Simulation summary

[SevenNet-l3i5 (machine-learned potential)] Zr3STe5 (space group P3m1, no. 156), Se at the Te position (SeTe) (site 4 of 5), 1 in 20 (remark: doubtful: it includes the strain energy of another functional's geometry): substitution energy E_sub = -0.65 eV